Calculations on PbGe (#216) with PET-OMat-S (machine-learned potential) yield a volume of 33.5 Å³ per atom.